Computed values

crystal, space group, system, functional, "d_min(Pb–O), q = +1 [Å]", off-center displacement of Pb (charge state +1) [Å], "d_min(Pb–O), q = -1 [Å]", off-center displacement of Pb (charge state -1) [Å]
YAG (yttrium aluminium garnet), Ia-3d, "substitutional lead on the aluminum site, 16a site, CN = 6 (O), d_avg = 1.92 Å", r2SCAN, 2.11, 0.01, 2.37, 0.00